When trigonal Ba1 Ge1 H1 In1 (P3m1, #156) is calculated with DFT-PBEsol, the mean electron mass is 0.07 electron masses.

When rhombohedral Se2 Sn1 Sr1 (R-3m, #166) is calculated with DFT (LDA), the mean electron mass is 0.19 electron masses.

When monoclinic Ba1 Mg1 Se1 Te1 (Pm, #6) is calculated with TASK, the mean electron mass is 0.61 electron masses.

We ran DFT-PBEsol on cubic Br1 K2 O6 Y1 (Fm-3m, #225) and found that its mean electron mass is 0.55 electron masses.